r2SCAN-D4//ωB97X-D3(BJ) predicts that ion-pair production in the gas phase (e + Mo(C2H4)(CO)3 → C2H4⁺ + Mo(CO)3⁻ + e) (remark: not checked against measurements) has a thermochemical threshold at 0 K of 10.16 eV.

HSE06 ΔSCF on r2SCAN geometries gives an In atom (with a share of the trapped electrons; neighbours O at 2.10, 2.14, 2.33 and 2.48 Å; nearest metal Zn at 2.66 Å; 2.98 Å from the defect) at interstitial H (charge -1; as a hydroxyl; nearest metals Zn at 2.5 Å, In at 2.6 Å, Zn at 2.6 Å, In at 3.0 Å and Zn at 3.0 Å) in amorphous InGaZnO4 of low density (4.75 g/cm³) (remark: not checked against measurements; a learned potential made the glass; it may ionize in a larger cell; metals trap two of the electrons, and in HSE06 such forms are almost never as stable as charge +1; without the cell's charged background, about 0.2 eV higher per unit of positive charge) an In 3d binding energy relative to the average for indium in the defect-free film of -1.05 eV.

rev-vdW-DF2 gives a 6-atom In cluster on hydroxylated α-Al2O3(0001), with 15.3 bridging OH per nm² (unreacted with the surface) (remark: the same calculation in r2SCAN+rVV10 missed its lab check; the flat form isn't level) an energy of the heaped or upright form less the flat-lying form of -0.02 eV.

PBE0-D3(BJ)//ωB97X-D3(BJ) gives gaseous SnMe(OH)2 (name: dihydroxo(methyl)tin) (remark: not checked against measurements) a VIE of 8.15 eV, an adiabatic ionization potential of 7.21 eV, a vertical EA of 1.56 eV, an adiabatic EA of 2.16 eV and a vertical detachment energy (VDE) of the anion of 2.63 eV.